DFT results

Within optB88-vdW//PBE0-D3(BJ), the gas-phase reaction Al(CH3CH(CH2)CH3)2(CH3O) → Al(CH3O) + CH3CH(CH3)CH2CH2CH(CH3)CH3 (remark: not checked against measurements) is found to have a 298 K enthalpy of reaction of 71.3 kJ mol⁻¹.